{"compound": "barium samarium rhenium oxide (Ba2SmReO6)", "space_group": "Fm-3m, #225", "method": "DFT (r2SCAN)", "net magnetisation without the 4f contribution [μB per formula unit]": 0.00}
{"compound": "sodium thallium plutonium chloride (NaTlPu2Cl8)", "space_group": "P2/m, #10", "method": "r2SCAN+rVV10 shifted to the HSE06 gap", "index of refraction at 589 nm along a principal axis tilted 40° from a": 1.71, "b-axis refractive index at 589 nm": 1.78, "principal index of refraction at λ = 589 nm with vibration direction 44° from c": 1.78}